First-principles data

Task: estimate the r2SCAN+rVV10 result for monoclinic Ag2CdSnS4 (#6).
Answer: average phonon frequency 165 1/cm, Debye temperature from the mean phonon frequency 317 K, maximum phonon gap 38 1/cm, zero-point energy 30.7 meV per atom and mass-specific isochoric heat capacity at 298 K 0.323 kJ/(kg K)

Q: What does r2SCAN give for B19 WIr (Pmma) (at 300 K)?
A: The median mean free path of heat carriers is 59 nm, the v_median of heat-carrying phonons is 1.7 km/s and the median relaxation time τ of the heat carriers is 36 ps.

Task: estimate the r2SCAN result for ZnV2O6 (Pbcn) (at 300 K).
Answer: lattice thermal conductivity κL of an individual 100 nm crystallite along the a axis 2.3 W/mK, b-axis κph within one 100 nm crystallite 2.0 W/mK and lattice thermal conductivity along the c axis within a single 100 nm grain 3.8 W/mK

Q: What does r2SCAN+U give for AgPdCrO4 (Imma)?
A: The volume per atom is 11.9 A^3/atom.